Computed values

Q: What does PBE+D3(BJ) give for Bi5AsSe3Te3 [P3m1] ((0001)-plane biaxial strain: +1%)?
A: The volume is 30.0 Å³/atom.

Q: What does DFT (PBEsol) give for WSe3 [P4/nmm] (remark: doubtful: it relaxed to a cell whose proportions differ from the given one's by over 8%)?
A: The density of states within about 0.2 eV of the Fermi level is 0.342 states/eV per atom, the elastic constant C11 is 82.91 GPa, the elastic constant C12 is 50.84 GPa, the elastic constant C13 is 10.40 GPa, the elastic constant C33 is 16.18 GPa and the elastic constant C44 is -0.51 GPa.

Task: estimate the DFT (PBE) result for Ni3Pb2Si3P6 [I-43m].
Answer: lattice constant a 9.952 Å

Task: estimate the RPBE result for YRu2Si2 [I4/mmm] (at 8 GPa).
Answer: volume 16.2 Å³/atom